{"compound": "CaPt₃O₆", "space_group": "Cmmm", "method": "DFT (r2SCAN)", "bulk modulus B [GPa]": 207}
{"compound": "Sc₅SbTe₄", "space_group": "I4/m", "method": "vdW-DF3-opt2", "magnetic moment [μ_B/atom]": 0.00}
{"compound": "Li₂ZnGeO₄", "space_group": "Pc", "method": "DFT (r2SCAN)", "lattice thermal conductivity along the a axis at room temperature from the Boltzmann transport equation with r2SCAN [W/(m·K)]": 15.19, "b-axis lattice thermal conductivity at room temperature from the Boltzmann transport equation with r2SCAN [W/(m·K)]": 12.98, "lattice contribution to the c-axis thermal conductivity at room temperature from Boltzmann transport theory at the r2SCAN level [W/(m·K)]": 13.16, "phonon mean free path at 50% cumulative lattice thermal conductivity at room temperature (BTE, r2SCAN) [nm]": 111.1, "isotopically pure average lattice thermal conductivity at room temperature (r2SCAN, BTE) [W/(m·K)]": 13.98, "proportion of heat-carrying phonon scattering due to four-phonon interactions in an r2SCAN BTE calculation at room temperature [%]": 4.3}
{"compound": "MgZn₂S₃", "space_group": "Cc", "method": "a fit to the RPA's screening (on r2SCAN's bands)", "screening parameter [Å⁻¹]": 1.25}
{"compound": "anti-CdI2-type Ti₂O", "method": "rev-vdW-DF2", "formation energy from the elements [eV/atom]": -1.94}
{"compound": "MnCo₂Ga₃", "space_group": "P4/mmm", "method": "DFT (r2SCAN)", "magnetic moment [μ_B/atom]": 0.00}
{"compound": "Cu₂ZnGeTe₃Se", "space_group": "Cm", "method": "r2SCAN+rVV10", "bulk modulus B [GPa]": 60}
{"compound": "Zr2GeTe", "space_group": "R3m", "method": "r2SCAN+rVV10", "volume [A^3/atom]": 22.5}
{"compound": "Cu2MgSiSe3S", "space_group": "Cm", "method": "strained cells' levels (r2SCAN, without spin-orbit coupling)", "electron deformation potential [eV]": 5.8}
{"compound": "CaGeO3 wollastonite", "space_group": "P-1", "method": "r2SCAN, of the electrons alone, at long wavelengths", "n_max − n_min": 0.026, "real part of the refractive index": 1.721}
{"compound": "CuPt-ordered Ga₀.₅Al₀.₅As", "method": "hybrid DFT (HSE06)", "lattice contribution to the a-axis thermal conductivity at room temperature (HSE06 + BTE) [W/(m·K)]": 46.08, "lattice thermal conductivity along the b axis at room temperature from the Boltzmann transport equation with HSE06 [W/(m·K)]": 46.08, "BTE-predicted c-direction phonon thermal conductivity κph at room temperature in HSE06 [W/(m·K)]": 39.23, "phonon MFP at 50% of cumulative κL at room temperature from the HSE06 Boltzmann transport equation [nm]": 217.5, "mean phonon thermal conductivity κph at room temperature for isotopically pure material (Boltzmann transport, HSE06) [W/(m·K)]": 44.61, "four-phonon scattering rate normalized to the total rate for heat-carrying phonons at room temperature (BTE at the HSE06 level) [%]": 9.9, "experiment": "Ga0.5Al0.5As (alloy, F-43m): thermal conductivity = 11 W/(m K) (alloy)"}
{"compound": "chalcopyrite MgSnAs2", "space_group": "I-42d", "system": "(001) surface", "method": "r2SCAN+rVV10", "surface energy γ [J m⁻²]": 0.86}
{"compound": "Mg4CuIn", "space_group": "C2/c", "system": "(31-1) surface", "method": "DFT (r2SCAN)", "work function φ [eV]": 3.90}
{"compound": "MgB", "space_group": "R3̄m", "method": "r2SCAN+rVV10", "magnetic moment [μ_B/atom]": 0.00}
{"compound": "chalcopyrite ZnSnSb₂(111) surface", "method": "DFT (r2SCAN)", "surface energy γ [J m⁻²]": 0.58}
{"compound": "MnTaO₄", "space_group": "P1̄", "method": "DFT (r2SCAN)", "remark": "without scattering by spins", "lattice thermal conductivity along the a axis at room temperature from the Boltzmann transport equation with r2SCAN [W/(m·K)]": 8.37, "b-axis lattice thermal conductivity at room temperature from the Boltzmann transport equation with r2SCAN [W/(m·K)]": 9.67, "lattice contribution to the c-axis thermal conductivity at room temperature from Boltzmann transport theory at the r2SCAN level [W/(m·K)]": 6.12, "isotopically pure average lattice thermal conductivity at room temperature (r2SCAN, BTE) [W/(m·K)]": 8.19, "κL along the highest-κ direction at room temperature (r2SCAN, BTE) [W/(m·K)]": 10.80}
{"compound": "Hf₃PN", "space_group": "Cmcm", "method": "DFT (r2SCAN)", "magnetic moment [μ_B/atom]": 0.00}
{"compound": "Sr2CuO2Br", "space_group": "R-3m", "method": "r2SCAN+U+rVV10", "bulk modulus B [GPa]": 56}
{"compound": "Ba₂ThS₄", "space_group": "Pbam", "method": "r2SCAN+rVV10", "crystal density [g/cm³]": 4.96, "E_hull (compound itself excluded from the hull) [meV atom⁻¹]": 14, "atomisation energy per atom [eV/atom]": 5.72}
{"compound": "Ti3PO2", "space_group": "P-3m1", "method": "DFT (r2SCAN)", "volume [A^3/atom]": 11.7}
{"compound": "OsSn", "space_group": "P2₁3", "system": "temperature: 300", "method": "Boltzmann equation in the hybrid HSE06", "average lattice thermal conductivity at room temperature from the Boltzmann transport equation (HSE06) [W/(m·K)]": 5.70, "lowest directional lattice thermal conductivity at room temperature from the Boltzmann transport equation with HSE06 [W/(m·K)]": 5.70, "highest-to-lowest directional ratio of lattice thermal conductivity κl at room temperature obtained by solving the BTE with HSE06": 1.00, "average fractional linewidth Γ/ω at room temperature from the HSE06 phonon BTE [%]": 0.88, "ratio of coherences' conductivity κC to total lattice thermal conductivity at room temperature (Boltzmann equation, HSE06) [%]": 1.83}
{"compound": "NaGe₂N₃", "space_group": "Cmc2₁", "method": "a fit to the RPA's screening (on r2SCAN's bands)", "screening parameter [Å⁻¹]": 1.36}
{"compound": "GeSiSe₃", "space_group": "C2/m", "method": "r2SCAN+D4", "formation energy from the elements [eV/atom]": -0.34}
{"compound": "Mg₂C₃", "space_group": "C2/m", "method": "PBEsol, with the gap widened to HSE06's", "high-frequency dielectric constant with the band gap corrected to the HSE06 value": 6.5, "total (electronic + ionic) dielectric constant with the gap shifted to that of HSE06": 17.0}
{"compound": "TiTa", "space_group": "P4/nmm", "method": "DFT (PBEsol)", "magnetic moment [μ_B/atom]": 0.00}
{"compound": "PdAu₂", "space_group": "C2/m", "method": "DFT (r2SCAN)", "theoretical VBM–CBM gap [eV]": 0.00}
{"compound": "Ti2NbAl", "space_group": "Cmcm", "method": "linear response in r2SCAN", "electron-phonon coupling constant": 0.47}
{"compound": "Y₂AlGe₃(001) surface", "space_group": "Pnma", "method": "DFT (PBEsol)", "surface energy γ [J m⁻²]": 1.08}
{"compound": "Na₂TiTeO₆", "space_group": "R3", "method": "hybrid DFT (HSE06)", "magnetic moment [μ_B/atom]": 0.00}
{"compound": "CuTa2Te4", "space_group": "Pm", "method": "vdW-DF3-opt2", "formation energy from the elements [eV/atom]": -0.27}
{"compound": "Y₁₁Mg₉Ni₄", "space_group": "Cmmm", "method": "DFT (r2SCAN)", "crystal density [g/cm³]": 4.04, "E_hull (compound itself excluded from the hull) [meV atom⁻¹]": 5, "atomisation energy per atom [eV/atom]": 3.51, "total density of states (TDOS) at EF [per eV per atom]": 0.92}
{"compound": "ZrNb₂O₆", "space_group": "P4₂/mnm", "method": "DFT (r2SCAN)", "magnetic moment [μ_B/atom]": 0.00}